Simulation summary

When La2N2Te in C2/c is calculated with r²SCAN shifted to the HSE06 gap, the refractive index at 589 nm for light polarized almost perpendicular to the bc plane is 3.20, the n (λ = 589 nm, E at 7° to c) is 3.47 and the refractive index n along [010] at λ = 589 nm is 3.51. When InPrBa3S6 in R-3c is calculated with r²SCAN+rVV10 shifted to the HSE06 gap, the ordinary index no at 589 nm (E ⊥ c) is 2.42 and the refractive index for 589 nm light polarised parallel to the c-axis is 2.55.